Simulation summary

CHC(CF3)O adsorbed on Rh(111) by rev-vdW-DF2 => nearest-neighbour C_ads–Rh_surf distance 2.01 angstrom, nearest-neighbour O_ads–Rh_surf distance 2.03 angstrom, C-H bond length of the adsorbed species 1.11 angstrom, longest C-C bond length in the adsorbate 1.53 angstrom, C-O bond length of the adsorbed species 1.32 angstrom, C-F bond length of the adsorbed species 1.35 angstrom
clean monoclinic HfO₂(1̄11) slab, O atom (bonded to 2 H, and to Hf of the surface; donating an H bond to O) of intact adsorbed H2O, coverage 0.76 per nm² by r²SCAN+rVV10 (remark: at best metastable, as a reacted form is lower) => length of the shortest oxygen–hydrogen bond 0.96 angstrom, largest bonded O–H distance 1.06 angstrom, oxygen–hafnium bond distance to the surface 2.22 angstrom, H···O hydrogen-bond length (as donor) 1.45 angstrom, z coordinate relative to the highest non-hydrogen atom of the slab without adsorbate 0.7 angstrom
Si(100)-(2×1) surface with one NH₂ and one H per dimer (all NH₂ on the same side of the dimer row), etch step (*Si)2(*SiH)Si(NH2) + HF(g) + H2O(g) → (*Si)2(*SiH)SiF + H2O(g) + NH3(g) (HF replacing NH2, with H2O as the proton's relay), 1.18 nm² cell by transition-state theory on rev-vdW-DF2//r²SCAN+rVV10 (remark: r2SCAN+rVV10 missed its lab check on barriers) => log10 of the forward rate constant (s⁻¹) at 25 °C, starting from the adsorbed reactant 6.1, log10 of the forward rate constant (s⁻¹) at 250 °C, starting from the adsorbed reactant 8.8, log10 of the forward rate constant (s⁻¹) at 600 °C, starting from the adsorbed reactant 10.3
hexagonal gallium monophosphide [P6₃mc], extrinsic stacking fault on (0001), repeated every 54 Å by HSE06 on r²SCAN geometries => calculated energy gap Eg of the pristine crystal (no fault) 2.179 eV
amorphous InGaZnO₄ (a-InGaZnO₄), Ga atom (bonded to 4 O; 3.18 Å from the defect) at an O vacancy (charge 0; the missing O was bonded to 1 Ga and 2 Zn; nearest metals Ga at 1.5 Å, Zn at 1.5 Å, Zn at 2.2 Å, Ga at 3.2 Å and Ga at 3.6 Å) by r2SCAN (remark: such values missed their lab check; a learned potential made the glass) => ⁷¹Ga quadrupolar coupling constant C_Q -26.3 MHz, quadrupole asymmetry parameter η 0.34
single Co atom on S-deficient freestanding monolayer 1T-PtS₂, one S atom removed from the top surface by RPBE on r²SCAN+rVV10 geometries (remark: not checked against measurements; assumes that the spin changes freely) => Ea for penetration of the sheet from above, from the landing site 2.09 eV, through-layer migration barrier for an atom landing on the lower face, relative to its landing site 1.68 eV
bromellite (beryllium monoxide), H_{O}, charge -1, H relaxed off the site, like an interstitial beside a vacancy, no free-carrier scattering, 1e20 defects/cm³, 300 K, relaxation-time approximation by PBEsol (partly with r²SCAN force constants) + T-matrix and Boltzmann transport (remark: the same calculation in r2SCAN missed its lab check on dopants that give free carriers; the defect's scattering is probably a little low) => 50% accumulation frequency of the lattice thermal conductivity 6.8 THz, phonon mean free path Λ corresponding to a normalized cumulative thermal conductivity of 50% 63 nm
reaction TiI4* + SiI3* → TiI3* + SiI4* on Si-terminated C49-TiSi2(021) (axes a < c < b) by harmonic transition-state theory on rev-vdW-DF2 (remark: this method missed its lab check on barriers; the surface itself rearranges; an adsorbate has partly split; close to its periodic image, so may depend on the cell's size; further bonds break past the saddle) => log10 of the forward rate constant in site⁻¹ s⁻¹ at 200 °C and unit coverages 1.7, log10 of the forward rate constant in site⁻¹ s⁻¹ at 300 °C and unit coverages 3.8, log10 of the forward rate constant in site⁻¹ s⁻¹ at 400 °C and unit coverages 5.3
rutile cell of 16 TiO₂ formula units with 2 Ti replaced with Al and 1 O atom removed, lowest arrangement found, (001) film at 0% biaxial strain, space group Fmm2 by HSE06 on r²SCAN+rVV10 geometries (remark: not checked against measurements) => calculated bandgap 3.51 eV
PH₃/NiSi(010), clean surface, Pnma setting (b shortest), coverage 0.89 per nm², reacted: split into PH2 (on Si) and H (on Si), 1 P-H bond opened by RPBE (remark: not checked against measurements; the thin slab distorts; the surface is metastable, as it has a lower form; other products may be lower) => reactive adsorption energy relative to the gas-phase molecule (negative = exothermic) -1.14 eV
elementary step *N(CH₃)₂ + *NH₃ → *HN(CH₃)₂ + *NH₂ on the Mo(111) surface by harmonic transition-state theory on r²SCAN+rVV10//rev-vdW-DF2 (remark: the same calculation in rev-vdW-DF2 missed its lab check on barriers) => log10 of the forward rate constant in site⁻¹ s⁻¹ at 200 °C and unit coverages 4.5, log10 of the forward rate constant in site⁻¹ s⁻¹ at 300 °C and unit coverages 5.9, log10 of the forward rate constant in site⁻¹ s⁻¹ at 400 °C and unit coverages 6.8, log10 of the backward rate constant in site⁻¹ s⁻¹ at 300 °C and unit coverages 6.2
Cd [P63/mmc], slip by 1/3[1-100] on (0001) by PBEsol on r²SCAN geometries (remark: not checked against measurements) => unstable stacking-fault energy, relaxed only along the normal 74.4 mJ/m², GSFE at full slip (normal relaxation only) 64.1 mJ/m²
(101̄2) boundary between twin-related grains of WC-type MoP by r²SCAN + Landauer transport (remark: this method missed its lab check on pure metals' clean boundaries) => ASR (area-specific resistance) 1.11 fΩ m², mean probability of electron backscattering at the interface 44.4 %, Landauer conductance per unit area 0.4009 ×10¹⁵ S/m²
pair of neutral Mn and Ag atoms in vacuum, lowest electronic state found, head-on collision, by centre-of-mass energy by scalar-relativistic LDA (remark: not checked against measurements) => r_min at 1000 eV 0.603 angstrom, r_min at 3000 eV 0.425 angstrom
N occupying the oxygen site in amorphous 5:1:6 In-Ga-Zn oxide, mean over sites, Fermi level at the conduction band minimum, against ½N2 and ½O2 by DD-PBE0 (remark: a learned potential made the glass; not checked against measurements, and a related check on crystals missed; a single hole may be bound too weakly) => E_form, charge state 0 4.68 eV
indium monophosphide, C_{P}, charge -1, no free-carrier scattering, 1e20 defects/cm³ by PBEsol (partly with r²SCAN force constants) + T-matrix and Boltzmann transport (remark: the same calculation in r2SCAN missed its lab check on dopants that give free carriers) => mean phonon-defect scattering rate at 0.5 THz (mass perturbation only) 0.0016 ns⁻¹, mean phonon-defect scattering rate at 1 THz (mass perturbation only) 0.033 ns⁻¹, mean phonon-defect scattering rate at 1.5 THz (mass perturbation only) 0.33 ns⁻¹, mean phonon-defect scattering rate at 2 THz (mass perturbation only) 1.3 ns⁻¹, mean phonon-defect scattering rate at 3 THz (mass perturbation only) 0.19 ns⁻¹
protonolysis reaction MoCl₅ + CH₃CH(CH₃)OH → Mo(CH₃CH(CH₃)O)Cl₄ + HCl in the gas phase by ωB97M-V//ωB97X-D3(BJ) => Eckart tunneling coefficient of the highest-lying transition state at 100 °C 1, Eckart tunneling coefficient of the highest-lying transition state at 200 °C 1, Eckart tunneling coefficient of the highest-lying transition state at 300 °C 1, Eckart tunneling coefficient of the highest-lying transition state at 400 °C 1
HfO₂:In,Nb (3.12 and 3.12 cat%, respectively) in the monoclinic P21/c phase, stress-free, one quasi-random Hf30InNbO64 cell by LDA (remark: not checked against measurements) => total energy relative to the ferroelectric orthorhombic phase (Pca21) -46.4 meV per formula unit
single SnTe sheet adopting the SnS crystal structure, at -2% strain along the armchair axis with the other axis held, relaxed from a polar start by r2SCAN (remark: not checked against measurements) => lattice constant along the armchair (AC) axis 4.596 angstrom, length of the zigzag lattice vector 4.505 angstrom, thickness measured from the bottom atomic plane to the top atomic plane 3.05 angstrom, polar metal displacement (armchair direction) 0.219 angstrom, 2D in-plane polarization Pin 222 pC/m, cation effective charge over the full polar displacement 6.5 e
the aqueous equilibrium [B(OH)3] + HF ⇌ [BF(OH)2] + H2O by PBE0-D3(BJ)/SMD//B3LYP-D4 with no outer waters (remark: not checked against measurements, and ωB97M-V/SMD's mean absolute error on binding constants is 8.1 log units) => log_10 K (25 °C) 2.3
0.25 ML O(hcp)/Ru(0001)-(2×2), F atom (bonded to C; one of 3 alike) of intact adsorbed CF3COOH, coverage 0.99 per nm² by PBEsol ΔSCF on r²SCAN+rVV10 geometries (remark: its lab check passed, but had no case like this; a charge-transfer final state, so the main line may lie higher) => F 1s BE (vs. EF, one-point calibration to experiment) 687.92 eV
gas-phase dissociation PhNHMe → Ph + NHMe, parent molecule: N-methylaniline by CCSD(T)//ωB97X-D3(BJ) (remark: not checked against measurements) => D_0 4.27 eV
the gas-phase dissociative ionization e⁻ + HfO(OH)2 → HfO(OH) + OH⁺ + 2 e⁻ by B2GP-PLYP-D3(BJ)//ωB97X-D3(BJ) (remark: not checked against measurements) => 0 K thermochemical threshold energy 18.06 eV
substitutional N on one Si site 3.1 Å below the Si-terminated PtSi(011) surface, axes b < a < c, N relaxes off the site by r²SCAN+rVV10 on rescaled rev-vdW-DF2 geometries (remark: the same calculation in rev-vdW-DF2 missed its lab check on pure metals; a host atom moved far off its site; metastable, as the impurity lies lower away from the site) => formation energy of substitutional N at the Si site relative to NH₃(g) − 3/2 H₂(g) and Si(s) 3.49 eV